Simulation summary

Compound; Space group; Functional; Peak p-type ZT at 900 K with the lattice thermal conductivity scaled from 300 K
cubic ordered Mg0.25Cd0.75Se; P-43m; derived from AMSET without the carriers' screening of phonons (r2SCAN's bands fitted to HSE06's, with spin-orbit coupling), and from the phonons' Boltzmann equation (r2SCAN+rVV10); 0.56